Computed values

PBEsol on r2SCAN+rVV10 geometries predicts that an unsupported 8-cation-layer HfO<sub>2</sub> (110) slab cleaved from the cubic Fm-3m phase (after adsorption of 2 H<sub>2</sub>O per 36 Å² on each of the two surfaces) (remark: the same calculation in r2SCAN+rVV10 missed its lab check; the film left that phase as it relaxed, and what it became depends on the search; rough, as the bare film leaves this phase) has an average adsorption energy E<sub>ads</sub> per H<sub>2</sub>O molecule, referenced to the clean slab (negative if favourable) of -1.863 eV.

r2SCAN on HSE06 geometries gives the B-H pair (B<sub>Si</sub>–H<sub>i</sub>) in low quartz (silicon dioxide) (charge +1, spin 1/2, about C1 symmetry, nucleus: O with 1 B at 1.37 Å and 1 Si at 1.63 Å, 2.38 Å from the atom with the most spin) (remark: HSE06, which gave the structure, may spread the hole too far) a ¹⁷O C<sub>Q</sub> of -6.03 MHz and a ∫(ρ↑ − ρ↓) dV over the atom's Voronoi cell of 0.043 electrons.

r2SCAN+rVV10 gives atomic H adsorbed on bare bixbyite In2O3(111) (0.56 adsorbates per nm²) (remark: a self-trapped state could be lower; the gap nearly closes, so it's sensitive to the cell and method) a Bader net charge on the adsorbed molecule or its fragments of 0.58 e, a ΔE<sub>vac</sub> on adsorption of -0.54 eV and a modulus of the adsorbate's Hirshfeld-projected spin magnetic moment of 0.00 Bohr magnetons.

HSE06 on r2SCAN geometries predicts that a Zn atom (bonded to 4 O; 3.63 Å from the defect) at an O vacancy (charge +2; the missing O was bonded to 2 In and 1 Zn; nearest metals In at 2.3 Å, In at 2.4 Å, Zn at 2.8 Å, In at 2.8 Å and In at 3.1 Å) in amorphous In-Ga-Zn oxide (In:Ga:Zn = 2:1:2) (remark: such values missed their lab check; a learned potential made the glass; the sign means little, as η is near 1) has a ⁶⁷Zn quadrupolar coupling constant C_Q of 25.8 MHz.

DFT-r2SCAN predicts that N on O's site in amorphous In-Ga-Zn oxide (In:Ga:Zn = 2:3:1) (charge +1, as N bonded to an O, with O bonded to Zn at 1.96 Å, In at 2.42 Å, and N bonded to Ga at 1.90 Å, Zn at 1.96 Å, In at 2.21 Å) (remark: a learned potential made the glass) has an O-N bond length of 1.501 Å, a harmonic wavenumber of the highest localised defect vibration (host immobilised) of 818 cm⁻¹, a q<sub>Bader</sub> of that O of -0.89 e and a q<sub>Bader</sub> of that N of -0.90 e.

r2SCAN+rVV10 gives the polar o-phase of ZrO<sub>2</sub> (Pca2₁) ((001)-oriented layer strained biaxially by -1%, whole-crystal polarization flip where former spacer layers turn polar and former polar layers turn into spacers) a transition-state cell volume normalised by the number of cation sites of 33.51 Å³ and a calculated bandgap (at the transition state) of 4.74 eV.

r2SCAN + T-matrix and Boltzmann transport predicts that a Mn substitutional on Si (Mn<sub>Si</sub>) in 4H-carborundum (P6<sub>3</sub>mc, no. 186) (4H, Si(k) site, charge state -2, 5 unpaired electrons, free-carrier scattering neglected, defect concentration 1 × 10²⁰ cm⁻³) (remark: this method missed its lab check on dopants that give free carriers; the defect's scattering is probably a little low; leaves out scattering by the defect's spin or reorientation) has a defect contribution to the mean phonon scattering rate at 2 THz of 0.21 ns⁻¹, a defect contribution to the mean phonon scattering rate at 3 THz of 1.5 ns⁻¹, a defect contribution to the mean phonon scattering rate at 4 THz of 9.6 ns⁻¹, a defect contribution to the mean phonon scattering rate at 6 THz of 310 ns⁻¹, a defect contribution to the mean phonon scattering rate at 8 THz of 88 ns⁻¹ and a defect contribution to the mean phonon scattering rate at 12 THz of 99 ns⁻¹.

ωB97M-V//ωB97X-D3(BJ) predicts that the gas-phase ion-pair formation e⁻ + CH2OMe → OCH3⁺ (rearranged) + CH2⁻ + e⁻ (parent molecule: methoxymethyl radical) (remark: not checked against measurements) has a thermochemical threshold E<sub>th</sub>(0 K) of 10.67 eV.

DFT-HSE06 predicts that an As substitutional on Zn (As<sub>Zn</sub>) in ZnO (zinc(II) oxide) (charge +2, spin 1/2, about C3v symmetry, nucleus: Zn with 4 O at 1.96 to 2.03 Å, 5.13 Å from the atom with the most spin) (remark: this charge is never the stable one; the isotropic part lacks core polarization) has an isotropic hyperfine coupling constant of ⁶⁷Zn of 3.08 MHz and a ⁶⁷Zn anisotropic hyperfine constant b (A∥ = a + 2b) of 0.22 MHz.

PBE0-D3(BJ)/SMD//B3LYP-D4 predicts that the aqueous cleavage of the Si-N bond of Si(OSi(OH)3)(OH)2-NHSiH3 (a cluster model of nitride with silica on it) by OH⁻ (3 further explicit waters, etchant at 1 mol/L, associative path) (remark: this method missed its lab check; ωB97M-V's Si-N barriers are far below those from measured etch rates) has a Gibbs free energy barrier at 25 °C (largest rise from the reactants or any preceding minimum) of 59.9 kJ/mol and a base-10 logarithm of the per-bond Eyring rate in s⁻¹ at 25 °C and an etchant concentration of 1 mol L⁻¹ of 2.3.

ωB97M-V//ωB97X-D3(BJ) gives gaseous SiMeI2 (name: diiodo(methyl)silicon) a Si 3p character of the excess-electron orbital in the relaxed anion of 37 %, an I 5p character of the excess-electron orbital in the relaxed anion of 30 %, a Si 3s character of the excess-electron orbital in the relaxed anion of 23 %, a C 2p character of the excess-electron orbital in the relaxed anion of 5 % and a r.m.s. radius of the attached electron's orbital in the geometry-optimised anion of 2.2 Å.

transition-state theory on rev-vdW-DF2//r2SCAN+rVV10 predicts that the reaction RuCpEt(CO)2 → RuC9H10O2* (in which the surface's Si-N bond parts; RuCpEt(CO)2 = dicarbonyl(cyclopentadienyl)(ethyl)ruthenium) at a full inhibitor layer of acetic acid (bound by AcOH + NH2* → C2H3O2* + NH3; 4.3 per nm²), less one molecule per cell, on amorphous Si3N4 with 4.3 NH2 and 4.3 NH per nm² (1.16 nm² cell, gas at 10 Pa) (remark: not checked against measurements; its edge-sharing tetrahedra may be unusually reactive; one patch of a glass that a learned potential made; the product can fall back, so it assumes a further step that takes 1 s; the slab has a lower form; with estimated vibrations) has a log10 of the net rate per site in s⁻¹ at 150 °C, for this reaction in the absence of competing ones of -12.4, a log10 of the net rate per site in s⁻¹ at 250 °C, for this reaction in the absence of competing ones of -10.9 and a log10 of the net rate per site in s⁻¹ at 350 °C, for this reaction in the absence of competing ones of -11.4.

PBEsol (partly with r2SCAN force constants) + T-matrix and Boltzmann transport predicts that an In substitutional on B (In<sub>B</sub>) in zinc-blende boron monophosphide (neutral defects at 1e20 cm⁻³) (remark: the same calculation in r2SCAN missed its lab check; from a small supercell, whose images affect the defect strongly) has a suppression of the phonon thermal conductivity at 300 K of 72 % and an additional thermal resistivity at 300 K of 5.2 m K/kW.

ωB97M-V/C-PCM//B3LYP-D4 predicts that the aqueous cleavage of the Ge-H bond of GeH(GeH3)2-H (a cluster model of germanium) by HF with acetic acid (3 additional explicit water molecules, 1 M preassociated etchant, direct pathway without adduct formation) (remark: this method missed its lab check; ωB97M-V's barriers for Ge and SiGe are far above those from measured etch rates) has a Gibbs free energy barrier at 25 °C (largest rise from the reactants or any preceding minimum) of 146.0 kJ/mol and a log10 of the Eyring rate constant per bond (s⁻¹) at 25 °C and 1 M preassociated etchant of -12.8.

DFT-HSE06 predicts that an interstitial Ti atom (Ti<sub>i</sub>) in Si (elemental silicon) (charge +2, spin 1, about C3v symmetry, nucleus: Si with 4 Si at 2.35 to 2.42 Å and 1 Ti at 2.81 Å, 2.81 Å from the atom with the most spin, mean of 3 alike) has a ∫(ρ↑ − ρ↓) dV over the atom's Voronoi cell of 0.083 electrons, a site-projected net spin of s character (PAW sphere) of 0.001 electrons and a p-orbital spin population in the atom's PAW sphere of 0.029 electrons.

rev-vdW-DF2 gives SiHF<sub>3</sub> adsorbed on the Co/Si termination of CoSi(100) an adsorption zero-point energy difference, adsorbed minus free state of -0.02 eV, a net adsorbate charge (Bader partitioning of the electron density) of -0.19 e, a work function shift on adsorption at 1 adsorbate per 1.17 nm² of 0.74 eV and a top harmonic vibrational frequency of the adsorbed species of 1899 cm⁻¹.

a collision-limit estimate on ωB97M(2)//PBE0-D3(BJ) with Lindemann falloff predicts that the gas-phase reaction CH3CH(CH3)NCCHNC(CH3)CH3 → CH3C(CH3)NCHCN + CH3CHCH3 (remark: not checked against measurements) has an upper bound on the rate constant as log10(k/s⁻¹), 300 °C, 100 Pa N<sub>2</sub> of 3.2.

transition-state theory on rev-vdW-DF2//r2SCAN+rVV10 predicts that the reaction HfCpCl3 → Hf(C5H5)Cl2* + Cl* (HfCpCl3 = trichloro(cyclopentadienyl)hafnium) at a full inhibitor layer of bis(dimethylamino)dimethylsilane (bound by SiMe2(NMe2)2 → SiC4H12N* + C2H6N*; 1.3 per nm²) on W (110), bare (1.48 nm² periodic slab, gas held at 10 Pa) (remark: not checked against measurements; the product can fall back, so it assumes a further step that takes 1 s; with estimated vibrations) has a log10 of the net rate per site in s⁻¹ at 150 °C, for this reaction in the absence of competing ones of -22.8, a log10 of the net rate per site in s⁻¹ at 250 °C, for this reaction in the absence of competing ones of -21.3 and a log10 of the net rate per site in s⁻¹ at 350 °C, for this reaction in the absence of competing ones of -20.3.

ωB97M-V//PBE0-D3(BJ) gives the gas-phase reaction ScCl2(OMe) → ScCl2 + OMe (remark: not checked against measurements; unsure, as CCSD(T) disagrees) a DH_298 (bond dissociation enthalpy) of 475.5 kJ/mol, a Gibbs free energy of reaction at 298 K and 1 bar of 433 kJ/mol, a Gibbs free energy of reaction at 500 K and 1 bar of 403 kJ/mol and a Gibbs free energy of reaction at 700 K and 1 bar of 372 kJ/mol.

r2SCAN+rVV10 predicts that HfO<sub>2</sub>:Ce (Pca2₁, Ce on 6.25% of cation sites) ((111) thin film, in-plane biaxial strain 0%, one Hf<sub>30</sub>Ce<sub>2</sub>O<sub>64</sub> quasirandom supercell, homogeneous ferroelectric switching with the path passing through the tetragonal polymorph) (remark: not checked against measurements) has a switching barrier E<sub>b</sub> of 73.2 meV per formula unit, a relative energy of the reversed state (initial state = 0, dopants not redistributed) of 3.3 meV per formula unit, a spontaneous polarisation along c, taken as half the switched charge of 51.7 μC/cm² and an OOP spontaneous polarization of 30.1 μC/cm².

r2SCAN-D4//ωB97X-D3(BJ) gives the gas-phase dissociative ionization e⁻ + VCl3(OEt) → VCl2(OEt)⁺ + Cl + 2 e⁻ (remark: not checked against measurements) a thermochemical threshold E<sub>th</sub>(0 K) of 11.51 eV.

r2SCAN+rVV10 predicts that a gain peak (mostly the O-H stretch of hydrogen-bonded OH bonded to two Al) in the infrared difference spectrum (after less before, reacting groups only, field normal to the surface, 20 cm-1 line width) of the step O-MoF5* + H2O → O-MoF4(OH)* + HF (earlier: MoF6 binds at O-H and loses F as HF) on hydroxylated α-Al2O3(0001), with 15.3 bridging OH per nm² (1.4 nm² cell) (remark: not checked against measurements; the product may have lower forms) has an infrared intensity per cell of a single line as high as the gain peak of 120 km/mol.

rev-vdW-DF2 gives H adatom on a bare Ni(100) slab (1.04 adsorbates per nm²) a d<sub>min</sub>(H_ads-Ni_surf) of 1.84 Å.

LAK on r2SCAN geometries predicts that an O atom (bonded to 2 Ga and 1 Zn; 3.65 Å from the defect) at interstitial H (charge -1; as a hydroxyl; nearest metals Zn at 2.6 Å, Zn at 2.6 Å, Zn at 2.6 Å, Zn at 2.7 Å and Zn at 2.7 Å) in amorphous Ga-Zn oxide (Ga:Zn = 2:1) (remark: such values missed their lab check; a learned potential made the glass; metals trap two of the electrons, and in HSE06 such forms are almost never as stable as charge +1; includes a lasting rearrangement of the glass) has a NQCC C_Q for ¹⁷O of 5.22 MHz.

scalar-relativistic r2SCAN predicts that an isolated pair of neutral I and Au atoms (lowest electronic state found, spin-unrestricted) has a number of spin-up minus spin-down electrons with the atoms 0.4 Å apart of 2, a number of spin-up minus spin-down electrons with the atoms 0.45 Å apart of 2, a number of spin-up minus spin-down electrons with the atoms 0.5 Å apart of 2, a number of spin-up minus spin-down electrons with the atoms 0.6 Å apart of 4, a number of spin-up minus spin-down electrons with the atoms 0.8 Å apart of 2 and a number of spin-up minus spin-down electrons with the atoms 1 Å apart of 0.00.

r2SCAN with HSE06 band edges gives a H substitutional on N (H<sub>N</sub>) in AlN (aluminium nitride) (remark: a charge may not be stable; the host's gap may be too narrow) a (-1/-2) thermodynamic transition level above the valence band edge of 5.35 eV and a (-1/-2) thermodynamic transition level below the conduction band edge of 0.24 eV.

DFT-HSE06 gives the vacancy-vacancy pair (V<sub>O</sub>–V<sub>O</sub>) in sinoite (disilicon dinitride oxide) (charge +1, spin 1/2, about Cs symmetry, nucleus: N with 3 Si at 1.69 to 1.78 Å, 1.69 Å from the atom with the most spin, mean of 2 alike) (remark: this charge is never the stable one) a p-orbital spin population in the atom's PAW sphere of 0.039 electrons.

rev-vdW-DF2 predicts that the reaction SiH4* → SiH3* + H* on Si-terminated tetragonal MoSi2(112) precovered with 4.0 N(CH3)2 per nm² (supercell area of 1.24 nm²) (remark: this method missed its lab check on clean surfaces' barriers; an adsorbed state may be short-lived; the saddle has no imaginary mode on a rigid slab) has a reverse activation energy relative to the separately adsorbed products of 1.35 eV.

B2GP-PLYP-D3(BJ)//ωB97X-D3(BJ) predicts that the gas-phase dissociative electron attachment e⁻ + BMe2(NMe3) → BMe(NMe3) + CH3⁻ (remark: not checked against measurements) has a thermochemical threshold E<sub>th</sub>(0 K) of 3.73 eV.

r2SCAN+rVV10//rev-vdW-DF2 predicts that an adlayer of Cp on Ru/Si-terminated CsCl-type RuSi(110) (supercell area of 1.7 nm²) (remark: not checked against measurements) has a mean reaction energy per adsorbate for forming the adlayer from CH<sub>4</sub>(g) and H<sub>2</sub>(g), at 4.1 nm⁻² of 6.26 eV and a mean reaction energy per adsorbate for forming the adlayer from CH<sub>4</sub>(g) and H<sub>2</sub>(g), at 4.7 nm⁻² of 6.61 eV.

DFT-PBEsol gives a free-standing [2-1-10] nanowire (d = 0.87 nm) of Co (cobalt metal) (P6<sub>3</sub>/mmc, no. 194) (14 atoms per unit cell) an average bond length change upon relaxation from the ideal cut of -1.5 % and a greatest width of the nanowire between atomic centres of 7.9 Å.

DFT-r2SCAN predicts that an O atom (bonded to 1 Ga and 3 Zn; 2.72 Å from the defect) at an O vacancy holding one H (charge -1; as H on metal; the missing O was bonded to 2 In and 2 Zn; nearest metals In at 2.1 Å, Zn at 2.2 Å, Zn at 2.3 Å, In at 2.4 Å and In at 2.8 Å) in amorphous multicomponent oxide with In, Ga and Zn cations in a mole ratio of 4:2:3 (remark: not checked against measurements; a learned potential made the glass; it may ionize in a larger cell; metals trap two of the electrons, and in HSE06 such forms are almost never as stable as charge +1; without the cell's charged background, about 0.2 eV higher per unit of positive charge; with the core hole its sign may differ) has an initial-state chemical shift of the O 1s binding energy from its mean in the defect-free film of 0.27 eV and a ΔE<sub>B</sub>(O 1s, initial state) with respect to the same site in the defect-free cell of 0.14 eV.